Simulation summary

r2SCAN+rVV10 gives a surface O atom (bonded to 2 H and Hf; donating an H bond to Cl, donating an H bond to O; 0.1 Å below the adsorbate-free surface's top heavy atom) beside intact adsorbed ZrCl4 on amorphous HfO2 with 6.7 OH per nm² (coverage 0.84 per nm²) (remark: one small patch, and a learned potential made the glass; a bond of the surface opens) a shortest O–H bond of 0.97 Å, a longest O–H bond length of 0.99 Å, a r(O-Hf) of 2.28 Å, a H-bond distance between its own H and the accepting O atom of 1.80 Å and a H-bond distance between its own H and the accepting Cl atom of 2.29 Å.